DFT results

When the aqueous cleavage of the Si-As bond of SiH2(OH)-AsH2 (a cluster model of arsenic-doped silicon) by HF2⁻ with NH4⁺ (3 additional explicit water molecules, 1 M preassociated etchant, associative pathway) is calculated with ωB97M-V/C-PCM//B3LYP-D4 (remark: this method missed its lab check; in ωB97M-V/SMD it lies below a neighboring minimum, so is no barrier from that side), the relative Gibbs energy of TS2 (Si-As cleavage and H transfer, 25 °C, separated reactants = 0) is 31.2 kJ mol⁻¹.

We ran PBE0-D3(BJ)/SMD//B3LYP-D4 on the reaction of H2O2 with Sn(OH)F2–OSn(OH)3 (model compound for SnO2) in water that cleaves the Sn–O linkage but not the reagent's O–O bond (3 extra explicit H2O, [etchant] = 1 M, incoming ligand coordinates to the metal first) (remark: this method missed its lab check; no saddle was found, so a constrained structure stands in for it; includes the metal's uptake of water; the metal may hold too few waters; forms with a further bridge, which can be much lower, were left out) and found that its relative Gibbs energy of TS2 (Sn-O cleavage and H transfer, 25 °C, separated reactants = 0) is -61.3 kJ mol⁻¹.

We ran ωB97M-V/C-PCM//B3LYP-D4 on the aqueous oxidation of the Si-H bond of SiH-H on an edge of a ten-atom cage cut from silicon and capped with H, as on a (100) face (a cluster model of silicon) by H2O2 with NH3 (3 further explicit waters, etchant at 1 mol/L, its parts already together, multistep oxidation) (remark: this method missed its lab check; probably too high, as this functional overestimates saddles with a long O-O bond) and found that its second transition-state free energy at 25 °C for oxygen–hydrogen bond formation with hydrogen transfer and cleavage of the Si–H and O–O bonds, referenced to infinitely separated reactants is 115.6 kJ mol⁻¹.

We ran LC-ωPBE-D3(BJ)/SMD//B3LYP-D4 on aqueous Si-O scission with H3PO4 as the etching species (SiF3-OSiH3 cluster for SiO2) (no additional explicit waters, 1 M etchant, associative pathway) (remark: this method missed its lab check; in ωB97M-V/SMD it lies below a neighboring minimum, so is no barrier from that side) and found that its ΔG‡(TS2, H transfer) measured from the separated reactants at 25 °C is 40.7 kJ mol⁻¹.

We ran r2SCAN-D4/SMD//B3LYP-D4 on the aqueous cleavage of the Si-O bond of SiF3-OSiF3 (a cluster model of SiO2) by water (helped by H3PO4) (3 further explicit waters, etchant at 1 mol/L, associative path) (remark: this method missed its lab check; in ωB97M-V/SMD it lies below a neighboring minimum, so is no barrier from that side) and found that its ΔG(TS2, 2 H transfers) vs. separated reactants at 25 °C is -11.4 kJ mol⁻¹.

When Si(OH)2F–OSi(OH)3 + H2O (aqueous Si–O cleavage, SiO2 cluster model) (2 additional explicit water molecules, pure water, associative mechanism) is calculated with LC-ωPBE-D3(BJ)/SMD//B3LYP-D4 (remark: this method missed its lab check; in ωB97M-V/SMD it lies below a neighboring minimum, so is no barrier from that side), the ΔG‡(TS2, H transfer) measured from the separated reactants at 25 °C is 48.4 kJ mol⁻¹ and the G_rel of the 3rd TS (H transfer, T = 25 °C, zero at separated reactants) is 53.9 kJ mol⁻¹.

We ran ωB97M-V/SMD//B3LYP-D4 on H3PO4-facilitated water attack on cluster-modeled SiO2 (Si(OH)3-OSi(OH)F2) with Si-O bond rupture in an aqueous medium (associative pathway, 3 additional explicit waters, etchant concentration 1 mol/L) (remark: this method missed its lab check) and found that its ΔG‡(TS2, H transfer) measured from the separated reactants at 25 °C is 72.1 kJ mol⁻¹ and its Gibbs free energy change from the separated reactants to the second intermediate, an adduct, at 25 °C is 66.5 kJ mol⁻¹.

When the Si–O cleavage reaction Si(OSiH3)(CH3)2–OSiH3 + HF + HCl in water (cluster model of low-k OSG) (3 additional explicit water molecules, 1 M preassociated etchant, associative pathway) is calculated with LC-ωPBE-D3(BJ)/SMD//B3LYP-D4 (remark: this method missed its lab check; in ωB97M-V/SMD it lies below a neighboring minimum, so is no barrier from that side), the ΔG_TS2 relative to the free reactants (Si-O breaking, T = 25 °C) is 74.2 kJ mol⁻¹.

We ran PBE0-D3(BJ)/SMD//B3LYP-D4 on HF2⁻ attack on the Si–N bond of Si(SiH3)3–NHSiH3 (SiRN cluster model) in water (associative pathway, 3 additional explicit waters, etchant concentration 1 mol/L) (remark: this method missed its lab check; no saddle was found, so a constrained structure stands in for it) and found that its ΔG_TS2 relative to the free reactants (Si-N breaking, T = 25 °C) is 20.8 kJ mol⁻¹.

We ran r2SCAN-D4/SMD//B3LYP-D4 on the breaking of the Ge-O bond in a cluster model of SiGe, Ge(SiH3)3-OH, by HF with H3O⁺ participation in the aqueous phase (3 additional explicit water molecules, 1 M preassociated etchant, associative pathway) (remark: this method missed its lab check; in ωB97M-V/SMD it lies below a neighboring minimum, so is no barrier from that side) and found that its ΔG‡(TS2, H transfer) measured from the separated reactants at 25 °C is 13.0 kJ mol⁻¹.

When the aqueous cleavage of the Si-O bond of Si(CH3)2-O in the ring Si(CH3)2O(SiH2O)3 (a cluster model of a low-k organosilicate) by acid hydrolysis with H3O⁺ (associative pathway, 3 additional explicit waters, etchant concentration 1 mol/L) is calculated with r2SCAN-D4/SMD//B3LYP-D4 (remark: this method missed its lab check; in ωB97M-V/SMD it lies below a neighboring minimum, so is no barrier from that side; probably too high, as the hydronium must stay beside the bond), the relative Gibbs energy of TS2 (Si-O cleavage and H transfer, 25 °C, separated reactants = 0) is 103.4 kJ mol⁻¹.

We ran PBE0-D3(BJ)/SMD//B3LYP-D4 on the aqueous cleavage of the Si-N bond of Si(SiH3)(NH2)2-NHSiH3 (a cluster model of silicon-rich nitride) by HF with H3O⁺ (3 additional explicit water molecules, 1 M preassociated etchant, associative pathway) (remark: this method missed its lab check; in ωB97M-V/SMD it lies below a neighboring minimum, so is no barrier from that side) and found that its ΔG(TS2, 2 H transfers) vs. separated reactants at 25 °C is -40.9 kJ mol⁻¹.

We ran PBE0-D3(BJ)/SMD//B3LYP-D4 on the wet-chemical oxidation of the silicon–germanium bond in Si(OH)3–Ge(GeH3)3 (SiGe cluster model) by aqueous peracetic acid (stepwise oxidative pathway, 1 M etchant, 3 added explicit waters) (remark: this method missed its lab check; in ωB97M-V/SMD it lies below a neighboring minimum, so is no barrier from that side) and found that its ΔG‡(TS2, H transfer) measured from the separated reactants at 25 °C is 52.5 kJ mol⁻¹.

We ran PBE0-D3(BJ)/SMD//B3LYP-D4 on the aqueous cleavage of the Si-H bond of Si(OH)-H on an edge of a ten-atom cage cut from silicon and capped with H, as on a (100) face (a cluster model of silicon) by water (helped by NH3) (associative pathway, 3 additional explicit waters, etchant concentration 1 mol/L) (remark: this method missed its lab check; no saddle was found, so a constrained structure stands in for it) and found that its ΔG_TS2 relative to the free reactants (Si-H breaking, T = 25 °C) is 71.3 kJ mol⁻¹.

We ran r2SCAN-D4/SMD//B3LYP-D4 on Sn–N bond scission by HF(aq) in the SnF3-NHSn(OH)3 cluster model of an oxidized Sn nitride surface (3 extra explicit H2O, [etchant] = 1 M, incoming ligand coordinates to the metal first) (remark: this method missed its lab check; no saddle was found, so a constrained structure stands in for it; includes the metal's uptake of water; the metal may hold too few waters; forms with a further bridge, which can be much lower, were left out) and found that its ΔG_TS2 relative to the free reactants (Sn-N breaking, T = 25 °C) is -108.7 kJ mol⁻¹.

We ran ωB97M-V/SMD//B3LYP-D4 on the Si–N bond-breaking reaction between H3PO4 and Si(NH2)2(OH)-NHSiH3 (silicon nitride in the cluster approximation) under aqueous conditions (no additional explicit waters, 1 M etchant, associative pathway) (remark: this method missed its lab check; the vibrations don't confirm a saddle) and found that its ΔG‡(TS2, H transfer) measured from the separated reactants at 25 °C is -39.3 kJ mol⁻¹.